Computed values

transition-state theory on rev-vdW-DF2//r²SCAN+rVV10 predicts that the reaction C8H10N* + H2 → PhNMe2 + H* at a full inhibitor layer of N,N-dimethylaniline (bound by PhNMe2 → C8H10N* + ½ H2; 2.0 per nm²) on clean W(110) surface (10 Pa gas pressure, 1.48 nm² cell) (remark: r2SCAN+rVV10 missed its lab check on layers' densities and losses; other bonds change too; the loss may only thin the layer) has a log10 of the net rate per site in s⁻¹ at 150 °C, ignoring competing reactions of -19.0, a log10 of the net rate per site in s⁻¹ at 250 °C, ignoring competing reactions of -11.3, a log10 of the net rate per site in s⁻¹ at 350 °C, ignoring competing reactions of -6.4 and a log10 of the net rate per site in s⁻¹ at 450 °C, ignoring competing reactions of -4.0. transition-state theory on rev-vdW-DF2//r²SCAN+rVV10 predicts that the reaction MoO2Cl2 → MoO2Cl* + Cl* at a full inhibitor layer of acetylacetone (enol) (bound by Hacac + OH* → C5H7O2* + H2O; 3.3 per nm²), less one molecule per cell, on a-HfO₂ with an OH site density of 6.7 sites/nm² (10 Pa gas pressure, 1.19 nm² cell) (remark: not checked against measurements; from a constrained structure, not a true saddle; one patch of a glass that a learned potential made; the inhibitors move aside, over an unknown barrier; the product can fall back, so it assumes a further step that takes 1 s; the top may be a constrained point on the way into the layer; the top of the way in, as none of the reaction's own was located; with estimated vibrations) has a log10 of the net rate per site in s⁻¹ at 250 °C, ignoring competing reactions of -5.8.